Calculated properties

gaseous MnH(CO), name: carbonylhydridomanganese
functional: ωB97M-V without VV10//ωB97X-D3(BJ)
electric dipole moment: 0.74 D

solid Ga(C4H11N)(Me)Cl2 (C4H11N has SMILES CC(C)(C)N), molecular crystal, space group P212121, 4 formula units per primitive cell, hypothetical packing copied from the Al analogue
functional: rev-vdW-DF2
remark: this method missed its lab check on differences between like compounds; probably too high, as the crystal has no thermal expansion or disorder
entropy change on sublimation at 298 K and 1 bar: 216 J/(mol K)

tetragonal (P42/nmc) Hf0.5Zr0.5O2 with Nb on 6.25% of the cation sites and N on 3.12% of the anion sites, stress-free, one quasi-random Hf15Zr15Nb2O62N2 cell
functional: r2SCAN
remark: not checked against measurements; the tetragonal cell is distorted, and is tetragonal only on average
mean electronic dielectric constant: 5.04

non-crystalline In–Ga–Zn oxide with [In]:[Ga]:[Zn] = 1:4:1, Zn atom (bonded to 4 O; 3.34 Å from the defect) at an O vacancy (charge 0; the missing O was bonded to 3 Ga; nearest metals Ga at 1.6 Å, Ga at 1.7 Å, Ga at 2.4 Å, Ga at 2.8 Å and Ga at 3.2 Å)
functional: HSE06 on r2SCAN geometries
remark: such values missed their lab check; a learned potential made the glass
⁶⁷Zn quadrupolar coupling constant C_Q: 18.7 MHz

CaCu5-type LaCu$_5$
functional: r2SCAN
remark: not checked against measurements
square of the intraband plasma energy along the a axis: 17.2 eV²
squared Drude plasma frequency (ħω_p)² along c: 45.1 eV²

aqueous oxidation of the Si-Si bond of SiH2(OH)-SiH2BH3⁻ (a cluster model of boron-doped silicon) by H2O2, 3 more waters included explicitly, 1 mol dm⁻³ etchant, oxidation proceeds stepwise
functional: r2SCAN-D4/SMD//B3LYP-D4
remark: this method missed its lab check
Gibbs free energy of association of the separated reactants into the reactant complex at 25 °C: 13.6 kJ mol⁻¹
relative Gibbs free energy of TS1 (Si-O bond forming and 3 H transfers, 25 °C, separated reactants set to zero): 88.8 kJ mol⁻¹
ΔG(INT) vs. separated reactants (adduct, 25 °C): 81.5 kJ mol⁻¹
relative free energy ΔG of transition state 2 (3 H transfers accompanying Si–O formation and rupture of Si–Si and O–O) at 25 °C with the separated reactants taken as zero: 74.8 kJ mol⁻¹
free energy of the product complex with respect to the isolated reactants at 25 °C: -510.6 kJ mol⁻¹

GaN(0001) having three Ga–OH and one Ga–H$_2$O per four top-layer Ga atoms, with 2.9 Ga–OH per nm² then converted to Ga–Cl, removal of one surface atom as GaCl3(g), 1.05 nm² slab cell
functional: RPBE//r2SCAN+rVV10
remark: not checked against measurements; an upper bound; the polar slab has an unscreened field; the starting surface has a lower form
energy cost of removal at the easiest site found, with any ligands abstracted from the surface: 4.43 eV

an isolated pair of neutral Sb and Ir atoms, lowest electronic state found, spin-unrestricted
functional: scalar-relativistic PBE0
remark: unlike r2SCAN's
N$_α$ − N$_β$ at R = 0.6 Å: 2

H-covered Si(001)-2×1, reaction H* + H* → H2(g) (recombinative desorption; both atoms leave one Ge atom) with both atoms from the first of two neighbouring top atoms that aren't dimerised (GeH-H and GeH-H), 2.36 nm² cell
functional: ωB97M-V//r2SCAN+rVV10
remark: not checked against measurements
reaction energy ΔE$_r$ to the isolated products: 1.13 eV
energy of reaction to the adsorbed products (desorption not included): 1.27 eV

extra bismuth atom in CH$_2$-bridged organosilicate glass (SiCOH) with a CH$_2$ bridge fraction of 0.25, charge state 0, averaged over cells
functional: r2SCAN
remark: the glass is a bond-switching model; charge or spin leaves the guest in some cells; a saddle is unconfirmed
Bader charge of Bi at the migration saddle point: 0.22 e
total spin magnetic moment at the top of the migration barrier: 2.3 μ_B
d$_{NN}$(Bi) at the migration transition state: 2.41 Å
network deformation energy of the glass in the activated state of the diffusion hop: 1.14 eV

reactant complex (RC) of HfCl$_4$(g) + Si(OH)$_2$(OSiH$_3$)$_2$(g) → Hf(OSi(OH)(OSiH$_3$)$_2$)Cl$_3$(g) + HCl(g), singlet; second reactant: a molecular model of a geminal silanol; surface modeled: silica
functional: ωB97X-D3(BJ)
Hf-Cl internuclear distance for the bond broken in going from reactants to products: 2.42 Å
bond order (Mayer) of the Hf–Cl bond broken on going from reactants to products: 0.94
H-O internuclear distance for the bond broken in going from reactants to products: 0.97 Å
bond order (Mayer) of the H–O bond broken on going from reactants to products: 0.90
Hf-O bond distance (bond that forms during the reaction): 2.37 Å
Hf-O Mayer bond order (bond formed by the reaction): 0.30

amorphous InGaZnO4 of low density (4.75 g/cm³), O atom (bonded to 1 In and 2 Ga; 2.89 Å from the defect) at interstitial H (charge -1; as H on metal; nearest metals Ga at 1.6 Å, Ga at 2.0 Å, Ga at 2.8 Å, Zn at 3.3 Å and In at 3.4 Å)
functional: r2SCAN
remark: not checked against measurements; a learned potential made the glass; usually not the lowest form at this charge; without the cell's charged background, about 0.2 eV higher per unit of positive charge; with the core hole its sign may differ
initial-state contribution to the O 1s binding energy shift from the average over O atoms in the defect-free film: 0.02 eV
O 1s binding energy shift without final-state effects, relative to the same atom in the absence of the defect: -0.30 eV

Al_i in amorphous Al$_3$O$_3$N, +1 charge state, Fermi level at the middle of the gap, averaged over supercells using the most stable site in each
functional: r2SCAN
remark: not checked against measurements; a learned potential made the glass
formation energy in the Al-rich limit (bulk Al reference): 0.41 eV
solution energy relative to a free aluminum atom: -3.18 eV

adsorbate-free Rh(111), reaction W(CO)5* → W(CO)4* + CO* (further dissociation; following W(CO)6 → W(CO)5* + CO*; the grafted W is bonded to four Rh of the surface), in-plane supercell area 0.99 nm²
functional: RPBE//r2SCAN+rVV10
remark: not checked against measurements; its electronic state is in doubt; r2SCAN+rVV10's magnetism here may be an artefact; the reference surface isn't in its lowest form
reaction energy: -0.43 eV

gas-phase reaction MoO2I2 → MoOI2 + O
functional: a collision-limit estimate on ωB97M-V//PBE0-D3(BJ) with Lindemann falloff
remark: not checked against measurements; unsure, as CCSD(T) disagrees
log10 of an upper bound on the rate constant in s⁻¹ at 300 °C, in 100 Pa of N$_2$: -32.9

C-type Dy$_2$O$_3$, C replacing O (C$_{\mathrm{O}}$)
functional: HSE06
closest carbon–oxygen distance, charge state +4: 1.30 Å
C displacement from the ideal lattice site, charge state +4: 2.23 Å
closest carbon–oxygen distance, charge state +3: 1.40 Å
C displacement from the ideal lattice site, charge state +3: 2.18 Å
closest carbon–oxygen distance, charge state +2: 1.33 Å
C displacement from the ideal lattice site, charge state +2: 1.24 Å

dissociative ionization of gaseous ScBr$_2$(NH$_2$) by electron impact to give ScBr$_2$ + NH$_2$⁺ + 2 e⁻
functional: B2GP-PLYP-D3(BJ)//ωB97X-D3(BJ)
remark: not checked against measurements
0 K thermochemical threshold energy: 15.55 eV

Cu$_2$Al$_3$ intermetallic in P-3m1, Cu–Al vacancy pair
functional: RPBE
remark: not checked against measurements; its lowest form is 2 × Cu vacancy plus Cu on Al's site
pairing energy (2 × Cu vacancy and Cu on Al's site, positive means attraction): 0.20 eV

CF2 adsorbed on bare bixbyite In2O3(111), coverage 0.56 per nm², intact
functional: r2SCAN+rVV10
remark: not checked against measurements; electrons probably enter the slab's conduction band, so it's sensitive to the cell and method; a lower structure may have been missed; a bond of the surface opens
electronic adsorption energy ΔE$_{ads}$, exothermic negative: -3.12 eV

non-crystalline In–Ga–Zn oxide with [In]:[Ga]:[Zn] = 3:1:1, O atom (bonded to 3 In; 2.85 Å from the defect) at an O vacancy holding one H (charge -1; as H on metal; the missing O was bonded to 3 In; nearest metals In at 1.8 Å, In at 1.9 Å, In at 2.1 Å, Ga at 3.5 Å and In at 3.7 Å)
functional: r2SCAN
remark: not checked against measurements; a learned potential made the glass; it may ionize in a larger cell; metals trap two of the electrons, and in HSE06 such forms are almost never as stable as charge +1; without the cell's charged background, about 0.2 eV higher per unit of positive charge; with the core hole its sign may differ
initial-state contribution to the O 1s binding energy shift from the average over O atoms in the defect-free film: -0.37 eV
O 1s binding energy shift without final-state effects, relative to the same atom in the absence of the defect: 0.07 eV

amorphous SiO2 with 4.1 OH per nm², reaction O-H* + HfI4 → O-HfI3* + HI at a full inhibitor layer of bis(dimethylamino)dimethylsilane (bound by SiMe2(NMe2)2 + H* → SiC4H12N* + C2H7N; 2.1 per nm²), 1.45 nm² cell, gas at 10 Pa
functional: transition-state theory on r2SCAN+rVV10
remark: not checked against measurements; one patch of a glass that a learned potential made; the slab has a lower form; with estimated vibrations
lg(r$_{net}$ / s⁻¹) per site, competing pathways excluded, T = 150 °C: -0.6
lg(r$_{net}$ / s⁻¹) per site, competing pathways excluded, T = 250 °C: -0.8
lg(r$_{net}$ / s⁻¹) per site, competing pathways excluded, T = 350 °C: -1.0

amorphous Ga-Zn oxide (Ga:Zn = 1:1), Zn atom (neighbours O at 1.94, 2.00, 2.02 and 2.03 Å; nearest metal Zn at 2.78 Å; 4.99 Å from the defect) at an O vacancy holding one H (charge 0; as H on metal; the missing O was bonded to 1 Ga and 3 Zn; nearest metals Ga at 1.9 Å, Zn at 2.4 Å, Zn at 2.6 Å, Ga at 2.8 Å and Zn at 2.9 Å)
functional: r2SCAN
remark: not checked against measurements; a learned potential made the glass; the isotropic part lacks core polarization; this form is never the stable one in HSE06
Fermi contact term a$_{iso}$ for ⁶⁷Zn: -6.9 MHz
smallest-magnitude principal value of the ⁶⁷Zn hyperfine tensor: -3.2 MHz
principal value of A(⁶⁷Zn) with the second-largest magnitude: -7.3 MHz
zinc-67 principal hyperfine parameter A of largest magnitude: -10.1 MHz

non-crystalline In–Ga–Zn oxide with [In]:[Ga]:[Zn] = 5:1:3, O atom (bonded to 3 In; 2.90 Å from the defect) at interstitial H (charge +1; as a hydroxyl; nearest metals Zn at 2.4 Å, In at 2.7 Å, In at 2.9 Å, In at 2.9 Å and In at 2.9 Å)
functional: r2SCAN
remark: not checked against measurements; a learned potential made the glass; includes a lasting rearrangement of the glass; without the cell's charged background, about 0.2 eV higher per unit of positive charge; with the core hole its sign may differ
initial-state contribution to the O 1s binding energy shift from the average over O atoms in the defect-free film: -0.11 eV
O 1s binding energy shift without final-state effects, relative to the same atom in the absence of the defect: 0.41 eV

gaseous SbEt3⁺, doublet, cation of: triethylantimony
functional: ωB97X-D3(BJ)
Sb–C interatomic distance (central atom to ligand): 2.118 Å
smallest ∠(C–Sb–C): 108 degrees
∠(C–Sb–C)_max: 109 degrees

m-HfO$_2$, Mn replacing Hf (Mn$_{\mathrm{Hf}}$), charge 0, spin 3/2, about C1 symmetry, nucleus: O with 1 Mn at 1.93 Å and 2 Hf at 2.14 to 2.19 Å, 1.93 Å from the atom with the most spin
functional: r2SCAN on HSE06 geometries
eQV_zz/h at the ¹⁷O nucleus: -5.34 MHz
net spin within the atom's Voronoi cell: 0.014 electrons

H–Rh pair (neutral atoms, isolated), best candidate found for the electronic ground state
functional: scalar-relativistic r2SCAN
energy of the second-lowest electron configuration found relative to the lowest at r = 0.05 Å: 0.69 eV
energy of the second-lowest electron configuration found relative to the lowest at r = 0.07 Å: 0.57 eV
energy of the second-lowest electron configuration found relative to the lowest at r = 0.1 Å: 0.42 eV
energy of the second-lowest electron configuration found relative to the lowest at r = 0.125 Å: 0.36 eV
energy of the second-lowest electron configuration found relative to the lowest at r = 0.15 Å: 0.34 eV
energy of the second-lowest electron configuration found relative to the lowest at r = 0.2 Å: 0.31 eV

Hf3Cu4Si4 in Immm, r2SCAN structure, axes a < b < c
functional: r2SCAN
ρλ along the a axis at constant λ: 22.1 ×10⁻¹⁶ Ω m²
ρ₀λ product along b (constant mean free path approximation): 13.2 ×10⁻¹⁶ Ω m²
ρλ along the c axis at constant λ: 19.8 ×10⁻¹⁶ Ω m²
constant-mean-free-path ρλ (harmonic mean over the three principal axes): 17.5 ×10⁻¹⁶ Ω m²

gas-phase dissociation SiCpMe⁻ (rearranged) → SiMe⁻ + Cp
functional: ωB97M-V//ωB97X-D3(BJ)
remark: not checked against measurements
dissociation energy at 0 K: 2.55 eV

Zn on Ge's site in free-standing monolayer GeS (puckered)
functional: HSE06
remark: the defect holds the carrier little better than the perfect sheet does; such values missed their lab check
acceptor level (0/-1) above E$_v$: 2.63 eV
acceptor level (0/-1) below E$_c$: -0.18 eV
(0/-1) charge transition level relative to the vacuum level: -2.96 eV

displacement of 2 H$_2$O from aqueous [Ru(H$_2$O)$_6$]³⁺ by one C$_2$H$_2$O$_2$S²⁻ ion to form [Ru(C$_2$H$_2$O$_2$S)(H$_2$O)$_4$]⁺, ligand, in any protonation state: thioglycolate
functional: LC-ωPBE-D3(BJ)/SMD//B3LYP-D4 with no outer waters
remark: the same calculation in ωB97M-V/SMD missed its lab check; the method's mean absolute error on like measurements is 8.8 log units
log K for binding at 25 °C: 49.2

product-side complex on the gas-phase silylation pathway from HfF$_4$ + Si$_2$H$_6$ to Hf(SiH$_3$)F$_3$ + SiH$_3$F, singlet state
functional: ωB97X-D3(BJ)
Si-F bond distance (bond that forms during the reaction): 1.66 Å
Si-F Mayer bond order (bond formed by the reaction): 0.85

Cr–Co pair (neutral atoms, isolated), head-on impact, CM-frame energies, lowest electronic state obtained
functional: scalar-relativistic ωB97M-V
remark: not checked against measurements
minimum approach distance at an energy of 1 eV: 1.804 Å
minimum approach distance at an energy of 3 eV: 1.595 Å
minimum approach distance at an energy of 10 eV: 1.318 Å
minimum approach distance at an energy of 30 eV: 1.117 Å
minimum approach distance at an energy of 100 eV: 0.899 Å
minimum approach distance at an energy of 300 eV: 0.699 Å